We ran SevenNet-l3i5 (machine-learned potential) on BiAgO2 (C2/m) and found that its atomic volume is 19.2 A^3/atom.

When AlB2N3 (Cmc21) is calculated with PET-MAD-S 1.6 (machine-learned potential), the atomic volume is 7.2 A^3/atom.